formula	system	theory	remark	result
gas-phase reaction Ti(NMe2)3(OiPr) → Ti(NMe2)2(OiPr) + NMe2	-	PBE0-D3(BJ)	not checked against measurements	bond dissociation enthalpy at 298 K 308.3 kJ/mol; reaction entropy at 298 K and 1 bar 201 J/(mol K)
gas-phase reaction Ru(CO)4(NCMe) → Ru(CO)3(NCMe) + CO	NCMe: acetonitrile	PBE0-D3(BJ)	this method missed its lab check	bond dissociation enthalpy at 298 K 121.2 kJ/mol; reaction entropy at 298 K and 1 bar 165 J/(mol K)
gas-phase reaction Si(CH2tBu)(NMe2)3 → Si(NMe2)3 + CH2tBu	-	PBE0-D3(BJ)	-	bond dissociation enthalpy at 298 K 350.2 kJ/mol; reaction entropy at 298 K and 1 bar 238 J/(mol K)
gas-phase reaction Sn(NMe2)3(OiPr) → Sn(NMe2)3 + OiPr	-	CCSD(T)//PBE0-D3(BJ)	not checked against measurements	bond dissociation enthalpy at 298 K 325.1 kJ/mol
gas-phase reaction SnH3(OSiMe3) → SnH3 + OSiMe3	-	r²SCAN-D4//PBE0-D3(BJ)	not checked against measurements	bond dissociation enthalpy at 298 K 372.3 kJ/mol
gas-phase reaction TeMe(OSiMe3) → TeMe + OSiMe3	-	ωB97M(2)//PBE0-D3(BJ)	not checked against measurements; spin-orbit coupling is treated only roughly	bond dissociation enthalpy at 298 K 279.1 kJ/mol
gas-phase reaction Ca(acnac)2 → Ca(acnac) + acnac	acnac: 4-methylamino-3-penten-2-onato	ωB97M(2)//PBE0-D3(BJ)	not checked against measurements	bond dissociation enthalpy at 298 K 462.4 kJ/mol
gas-phase reaction SiH3Me → SiH2Me + H	-	r²SCAN-D4//PBE0-D3(BJ)	-	bond dissociation enthalpy at 298 K 369.2 kJ/mol
gas-phase reaction RhCp(vtms)(CO) → RhCp(CO) + SiMe3(vinyl)	vtms: vinyltrimethylsilane	r²SCAN-D4//PBE0-D3(BJ)	not checked against measurements; the program warned about an electronic state; a ground state's spin is unsure	bond dissociation enthalpy at 298 K 213.9 kJ/mol
gas-phase reaction ScCl3(CO) → ScCl3 + CO	-	ωB97M-V//PBE0-D3(BJ)	not checked against measurements	bond dissociation enthalpy at 298 K 61.4 kJ/mol; Gibbs energy of reaction at 298 K and 1 bar 22 kJ/mol; Gibbs energy of reaction at 500 K and 1 bar -6 kJ/mol; Gibbs energy of reaction at 700 K and 1 bar -34 kJ/mol
gas-phase reaction Ru(CO)4(OH2) → Ru(CO)3(OH2) + CO	-	ωB97M-V//PBE0-D3(BJ)	this method missed its lab check	bond dissociation enthalpy at 298 K 98.0 kJ/mol; Gibbs energy of reaction at 298 K and 1 bar 54 kJ/mol; Gibbs energy of reaction at 500 K and 1 bar 23 kJ/mol; Gibbs energy of reaction at 700 K and 1 bar -8 kJ/mol
gas-phase reaction As(CF3)Cl2 → AsCl2 + CF3	-	ωB97M-V//PBE0-D3(BJ)	-	bond dissociation enthalpy at 298 K 238.7 kJ/mol; Gibbs energy of reaction at 298 K and 1 bar 185 kJ/mol; Gibbs energy of reaction at 500 K and 1 bar 148 kJ/mol; Gibbs energy of reaction at 700 K and 1 bar 111 kJ/mol